Computed values

With HSE06//r²SCAN+rVV10, we obtain for the removal of one surface atom as CF2(g) on diamond(100)-(2×1), with one H on each dimer atom, after replacing 15.8 H per nm² by F (in-plane supercell area: 1.01 nm2) (remark: not checked against measurements; an upper bound; its electronic state is in doubt) a minimum removal energy over the sites sampled, any ligands coming from the surface of 8.45 eV.
Calculations on the removal of one surface atom as AlF3(g) on F-substituted α-Al2O3(0001) (initially bare, 5.1 O replaced per nm², 2 F per replaced O) (in-plane supercell area: 1.37 nm2) with RPBE//r²SCAN+rVV10 (remark: not checked against measurements; an upper bound) yield a minimum removal energy over the sites sampled, any ligands coming from the surface of 2.61 eV.
With r²SCAN+rVV10, we obtain for the removal of one surface atom as GaBr3(g) on GaN(0001), with NH2 on three in four of the top Ga atoms and NH3 on the rest, after replacing 2.9 NH2 per nm² by Br (1.05 nm² cell) (remark: not checked against measurements; a rebuilt layer, which a real surface needn't reach; an upper bound; the polar slab has an unscreened field) a minimum removal energy over the sites sampled, any ligands coming from the surface of 6.20 eV.
Calculations on the removal of one surface atom as GeBr4(g) on Ge(100)-(2×1), with one H on each dimer atom, after replacing 4.7 H per nm² by Br (1.28 nm² cell) with r²SCAN+rVV10 (remark: not checked against measurements; an upper bound) yield a minimum removal energy over the sites sampled, any ligands coming from the surface of 5.11 eV.
With RPBE//r²SCAN+rVV10, we obtain for the removal of one surface atom as Rh(g) on initially bare Rh(100), after adsorbing 10.5 F per nm² (1.15 nm² cell) (remark: not checked against measurements; an upper bound) a minimum removal energy over the sites sampled, any ligands coming from the surface of 5.01 eV.
Calculations on the removal of one surface atom as CO2(g) on (000-1) face of 4H-SiC with one H on each top C atom, after adsorbing 2.0 O atoms per nm² (in-plane supercell area: 0.98 nm2) with rev-vdW-DF2//r²SCAN+rVV10 (remark: not checked against measurements; a rebuilt layer, which a real surface needn't reach; an upper bound; on the hexagonally stacked one of this polytype's two terraces) yield a minimum removal energy over the sites sampled, any ligands coming from the surface of 5.82 eV.
With r²SCAN+rVV10, we obtain for the removal of one surface atom as SiO(g) on originally adsorbate-free NiSi(010) (space group setting Pnma, shortest cell edge b) after an uptake of 14.2 O atoms/nm² (in-plane supercell area: 1.13 nm2) (remark: not checked against measurements; a rebuilt layer, which a real surface needn't reach; an upper bound; the starting surface has a lower form) a minimum removal energy over the sites sampled, any ligands coming from the surface of 5.35 eV.